{"formula": "tetragonal Ta2B(101)/rhombohedral Bi3Se4(0001) junction", "xc": "r2SCAN+rVV10", "work of separation [J/m²]": 2.93, "shortest distance across [Å]": 2.33, "contact potential [eV]": -1.28}
{"formula": "monoclinic La2Si2O7(011) grown on orthorhombic MgGeN2(010)", "xc": "r2SCAN+rVV10 with HSE06 band edges", "valence offset (film less substrate) [eV]": -1.31, "conduction offset (film less substrate) [eV]": 1.47}
{"formula": "hexagonal Sr(10-10)/orthorhombic Sr3SiO(010) junction", "xc": "r2SCAN+rVV10", "remark": "this method failed a lab check: work of separation", "work of separation [J/m²]": 1.00}
{"formula": "2D heterostructure WSe2/GaS", "xc": "r2SCAN+rVV10 with HSE06 band edges", "electron barrier from the lower sheet into the upper [eV]": 0.00369}
{"formula": "tetragonal Sn(110)/cubic YRh2(110) junction, lattice match 2", "xc": "r2SCAN+rVV10", "work of separation [J/m²]": 3.05, "shortest distance across [Å]": 2.59, "contact potential [eV]": 0.242}
{"formula": "2D heterostructure PtS2/GeH", "xc": "r2SCAN+rVV10 with HSE06 band edges", "electron barrier from the lower sheet into the upper [eV]": -1.12}
{"formula": "cubic Au(111)/hexagonal GaS(0001) junction", "xc": "r2SCAN+rVV10", "shortest distance across [Å]": 2.81, "interface dipole [eV]": 0.822}
{"formula": "tetragonal PdSe(110) grown on cubic TmN(100)", "xc": "r2SCAN+rVV10 with HSE06 band edges", "remark": "4f levels left out", "valence offset (film less substrate) [eV]": -0.393, "conduction offset (film less substrate) [eV]": -0.420}
{"formula": "cubic Rh(110)/cubic AlAs(110) junction, lattice match 2", "xc": "r2SCAN+rVV10", "shortest distance across [Å]": 2.31, "interface dipole [eV]": -0.177}
{"formula": "trigonal Pd3P2S8(0001) grown on orthorhombic SrZnO2(100), lattice match 2", "xc": "r2SCAN+rVV10 with HSE06 band edges", "valence offset (film less substrate) [eV]": -1.30, "conduction offset (film less substrate) [eV]": -2.63}
{"formula": "a-Al2O3 with a Pt3Ba overlayer", "xc": "r²SCAN", "remark": "a learned potential made the glass; this method failed a lab check: effective work function on HfO₂", "effective work function [eV]": 3.68}
{"formula": "tetragonal Mo5Si3(101)/orthorhombic Cu2GeTe3(121) junction", "xc": "r2SCAN+rVV10", "work of separation [J/m²]": 2.58, "shortest distance across [Å]": 2.56, "contact potential [eV]": -0.0854}
{"formula": "cubic ZrN(100)/hexagonal Pt2B(10-10) junction", "xc": "r2SCAN+rVV10", "work of separation [J/m²]": 2.60, "shortest distance across [Å]": 1.50, "contact potential [eV]": -3.26}
{"formula": "cubic Au(110) on top of cubic Cu3TaSe4(110), lattice match 2", "xc": "r2SCAN+rVV10 with HSE06 band edges", "remark": "this method failed a lab check: a barrier's change between two metals on one substrate", "electron barrier [eV]": 1.05, "hole barrier [eV]": 1.35}
{"formula": "2D heterostructure MgAl2Se4/ZrSSe", "xc": "HSE06 with r2SCAN's spin-orbit shift", "remark": "unreliable, as it has next to no gap", "calculated lower sheet's gap [eV]": 1.38, "calculated upper sheet's gap [eV]": 2.10}
{"formula": "hexagonal LiPd(10-11) on top of orthorhombic YFeO3(110)", "xc": "r2SCAN+rVV10 with HSE06 band edges", "remark": "this method failed a lab check: a barrier's change between two metals on one substrate", "electron barrier [eV]": 0.913, "hole barrier [eV]": 2.72}